Computed values

- W2C [P-31m, no. 162], nitrogen trapped by the carbon vacancy, energetically most favorable C site: r2SCAN (remark: not checked against measurements; the lowest interstitial has a host atom off its site, which may take a high barrier to reach; in the undisturbed crystal it would dissolve less, bind to vacancies more strongly and perhaps move faster; includes the vacancy's move to another kind of site) log10 of the vacancy concentration per host atom required to trap 50% of the N at 100 °C -15.1, log10 of the vacancy concentration per host atom required to trap 50% of the N at 400 °C -8.2, log10 of the vacancy concentration per host atom required to trap 50% of the N at 800 °C -4.9
- TiSi2 [Cmcm, no. 63], nitrogen trapped by the silicon vacancy, energetically most favorable Si site: RPBE on rescaled r²SCAN geometries (remark: not checked against measurements) log10 of the vacancy concentration per host atom required to trap 50% of the N at 100 °C -7.8, log10 of the vacancy concentration per host atom required to trap 50% of the N at 400 °C -4.5, log10 of the vacancy concentration per host atom required to trap 50% of the N at 800 °C -3.0